Crystal, Case, Method, Remark, "Al 2p3/2 core-level binding energy (CLBE, Fermi-level reference, aligned to one measured peak) [eV]"
clean (110) surface of NiAl, "surface Al atom (bonded to 6 Ni and Al, and to N of the adsorbate; 0.3 Å above the adsorbate-free surface's top heavy atom; one of 2 alike) beside intact adsorbed Sn(NMe2)4, surface concentration Γ = 1.08 nm⁻²", PBEsol ΔSCF on r2SCAN+rVV10 geometries, "its lab check passed, but had no case like this; partly dissociated, with a bond stretched by over 18%; its calibration, in a metal, may not carry over", 72.67